DFT results

Q: What does r2SCAN on HSE06 geometries give for Mn on the Hf site (Mn$_{Hf}$) in monoclinic HfO$_{2}$ (charge 0, spin 3/2, about C1 symmetry, nucleus: Mn with 6 O at 1.84 to 2.16 Å, part of the defect and with the most spin)?
A: The integrated spin magnetization in the atom's Voronoi volume is 2.938 electrons.

Task: estimate the DD-PBE0 on HSE06 geometries result for a complex of a H interstitial defect and a H interstitial defect (H$_{i}$–H$_{i}$) in m-ZrO$_{2}$ (charge -1, spin 1/2, about C1 symmetry, nucleus: Zr with 7 O at 2.04 to 2.31 Å, 4.01 Å from the atom with the most spin) (remark: this charge is never the stable one).
Answer: integrated spin magnetization in the atom's Voronoi volume 0.023 electrons

Q: What does r2SCAN on HSE06 geometries give for a complex of C on the N site and B on the Si site (C$_{N}$–B$_{Si}$) in β-Si$_{3}$N$_{4}$ in No. 176 (charge +1, spin 1/2, on the N site with 3 Si at a mean 1.73 Å, about C1 symmetry, nucleus: Si with 4 N at 1.70 to 1.90 Å, 2.71 Å from the atom with the most spin)?
A: The integrated spin magnetization in the atom's Voronoi volume is 0.006 electrons.

Q: What does HSE06 give for Ge on Hf's site in HfZrO4 in Pc (polar orthorhombic phase, Hf and Zr in alternate (001) planes, charge -1, spin 1/2, about C1 symmetry, nucleus: Ge with 3 O at 1.85 to 1.93 Å, part of the defect and with the most spin) (remark: this charge is never the stable one)?
A: The integrated spin magnetization in the atom's Voronoi volume is 0.473 electrons, the atomic s spin population ρ$_{s}$ (PAW sphere) is 0.311 electrons and the PAW-sphere p spin population of the atom is 0.119 electrons.

Task: estimate the r2SCAN on HSE06 geometries result for C on Si's site next to a vacancy of Si in zinc-blende SiGe in F-43m (an ordered alloy, charge +1, spin 1/2, about Cs symmetry, nucleus: Ge with 3 Si at 2.40 to 2.43 Å, 4.16 Å from the atom with the most spin) (remark: sensitive to the k-mesh).
Answer: integrated spin magnetization in the atom's Voronoi volume 0.176 electrons

Task: estimate the r2SCAN on HSE06 geometries result for a complex of a C monovacancy and P on the C site (V$_{C}$–P$_{C}$) in 4H-SiC (4H polytype, charge +2, spin 1/2, on the quasi-cubic site of C and the quasi-cubic site of C, about C1 symmetry, nucleus: C with 4 Si at 1.85 to 1.90 Å, 3.68 Å from the atom with the most spin, mean of 2 alike).
Answer: integrated spin magnetization in the atom's Voronoi volume 0.029 electrons

Task: estimate the r2SCAN on HSE06 geometries result for a vacancy of Ga in zinc-blende GaAs in F-43m (charge -1, spin 1, about C3v symmetry, nucleus: As with 3 Ga at 2.43 Å, 3.63 Å from the atom with the most spin) (remark: probably depends on the cell's size).
Answer: integrated spin magnetization in the atom's Voronoi volume 0.021 electrons

Q: What does PBEsol on HSE06 geometries give for a complex of Sn on the Si site and C on the O site (Sn$_{Si}$–C$_{O}$) in alpha-quartz SiO$_{2}$ (charge -1, spin 1/2, about C1 symmetry, nucleus: Sn with 3 O at 1.96 Å and 1 C at 2.02 Å, part of the defect, 2.02 Å from the atom with the most spin)?
A: The integrated spin magnetization in the atom's Voronoi volume is 0.026 electrons.

Q: What does PBEsol on HSE06 geometries give for Al on Si's site next to Au on Si's site in diamond cubic Si in Fd-3m (charge +1, spin 1/2, about Cs symmetry, nucleus: Si with 4 Si at 2.35 to 2.36 Å, 3.77 Å from the atom with the most spin)?
A: The integrated spin magnetization in the atom's Voronoi volume is 0.019 electrons.

Task: estimate the PBEsol on HSE06 geometries result for a Fe interstitial defect (Fe$_{i}$) in alpha-Al$_{2}$O$_{3}$ in No. 167 (charge +1, spin 3/2, about Ci symmetry, nucleus: Fe with 6 O at 2.06 to 2.08 Å and 2 Al at 2.19 Å, part of the defect and with the most spin).
Answer: integrated spin magnetization in the atom's Voronoi volume 2.678 electrons

Q: What does HSE06 give for a single vacancy (V$_{Ge}$) in Ge (at the measured lattice, charge -2, spin 1, about C3v symmetry, nucleus: Ge with 4 Ge at 2.45 to 2.51 Å, 2.51 Å from the atom with the most spin, mean of 6 alike) (remark: the ground state is unsure; probably depends on the cell's size; sensitive to the k-mesh)?
A: The integrated spin magnetization in the atom's Voronoi volume is 0.058 electrons, the atomic s spin population ρ$_{s}$ (PAW sphere) is 0.004 electrons, the PAW-sphere p spin population of the atom is 0.028 electrons and the N$_{d}$↑ − N$_{d}$↓ in the atom's PAW sphere is 0.002 electrons.

Q: What does r2SCAN on HSE06 geometries give for a complex of the Zn self-interstitial and N on the O site (Zn$_{i}$–N$_{O}$) in ZnO (charge +2, spin 1/2, about C1 symmetry, nucleus: Zn with 3 O at 1.85 to 2.20 Å, 1 N at 1.97 Å and 2 Zn at 2.48 to 2.67 Å, 1.97 Å from the atom with the most spin)?
A: The integrated spin magnetization in the atom's Voronoi volume is 0.010 electrons.